| Crystal | Symmetry | System | Functional | Result |
|---|---|---|---|---|
| Ga2Al5As7 | C2 | under biaxial strain of +1.5% in the (100) plane | GFN1-xTB (tight binding) | energy relative to the unstrained cell 2.707 meV/atom; mean in-plane stress, positive in tension 1.266 GPa |
| CoSnS3 | R3c | ferromagnetic order | rSCAN | net magnetic moment 0.20 μB per atom |
| CdAlGaS4 | I-4 | under biaxial strain of -3% in the (110) plane | DFT (PBEsol) | hole mass (harmonic mean over directions) 0.463 m_e; energy relative to the unstrained cell 10.89 meV/atom; mean in-plane stress, positive in tension -2.552 GPa |
| Cd3HgS2Se2 | Pmm2 | (100) biaxial strain, ε_∥ = +1.5%, ε_⊥ = 0 | B3LYP | calculated smallest direct gap 1.411 eV |